First-principles data

GGA-PBE gives BrN₂ScV₂ (P6̄m2, No. 187) an electronic density of states near the Fermi level (within about 0.2 eV) of 0.755 states/eV per atom, a GH of 66.40 GPa, a modulus of elasticity (Hill average) of 173.2 GPa, a second-order elastic constant C11 of 265.0 GPa, a second-order elastic constant C12 of 58.84 GPa and a second-order elastic constant C13 of 81.53 GPa. GGA-PBE gives the (100) O₄RuW surface (Cmmm, No. 65) (10.1 Å thick layer) an electronic density of states near the Fermi level (within about 0.2 eV) of 0.593 states/eV per atom. r2SCAN meta-GGA predicts that the (100) surface of Co2NiSi6 (I4/mmm) (5.7 Å film) has an electronic density of states near the Fermi level (within about 0.2 eV) of 0.497 states/eV per atom. GGA-PBEsol gives the (100) surface of VNbO4 (I-4m2) (3.9 Å film) an electronic density of states near the Fermi level (within about 0.2 eV) of 0.478 states/eV per atom, a degree of spin polarisation around EF of 90.52 % and a largest local magnetic moment (spin contribution) of 1.675 μB. r2SCAN meta-GGA gives a sheet of 4Hc-TaSe2 (P63mc) (1 layer) an electronic density of states near the Fermi level (within about 0.2 eV) of 0.773 states/eV per atom. DFT-LDA predicts that the (001) Al₂AuCu surface (P2₁/m, No. 11) (12.6 Å thick layer) (remark: doubtful) has an electronic density of states near the Fermi level (within about 0.2 eV) of 0.313 states/eV per atom. optB88-vdW predicts that the (100) MnP-type PtSi surface (5.6 Å thick layer) has an electronic density of states near the Fermi level (within about 0.2 eV) of 0.548 states/eV per atom. r²SCAN+SOC gives the (001) Mo₅W₂ surface (C2/m, No. 12) (15.7 Å thick layer) an electronic density of states near the Fermi level (within about 0.2 eV) of 0.659 states/eV per atom. r2SCAN meta-GGA gives the (001) surface of rock-salt AlAs (Fm-3m) (10.5 Å film) an electronic density of states near the Fermi level (within about 0.2 eV) of 0.359 states/eV per atom. GGA-PBEsol gives the (100) Cr₂Tl surface (I4/mmm, No. 139) (7.6 Å thick layer) (remark: doubtful) an electronic density of states near the Fermi level (within about 0.2 eV) of 0.858 states/eV per atom. DFT-LDA predicts that a free-standing 2D crystal of 2H-NbSe₂ (P6₃/mmc, No. 194) (2-layer stack) has an electronic density of states near the Fermi level (within about 0.2 eV) of 0.854 states/eV per atom. GGA-PBE gives the (010) N₆Ti₅Zr surface (C2/m, No. 12) (13.7 Å thick layer) an electronic density of states near the Fermi level (within about 0.2 eV) of 0.432 states/eV per atom. r²SCAN+rVV10 gives the (311) surface of Rh (Fm-3m) (6.8 Å film) an electronic density of states near the Fermi level (within about 0.2 eV) of 1.563 states/eV per atom. GGA-PBEsol predicts that B₂FeNi (Pmc2₁, No. 26) (remark: doubtful) has an electronic density of states near the Fermi level (within about 0.2 eV) of 0.228 states/eV per atom. SCAN predicts that orthorhombic PdSn has an electronic density of states near the Fermi level (within about 0.2 eV) of 0.221 states/eV per atom. DFT-LDA gives the (101̄0) CrN₃Ti₂ surface (P3̄m1, No. 164) (7.7 Å thick layer) an electronic density of states near the Fermi level (within about 0.2 eV) of 0.456 states/eV per atom, a degree of spin polarisation around EF of 13.15 % and a largest local magnetic moment (spin contribution) of 1.820 μB.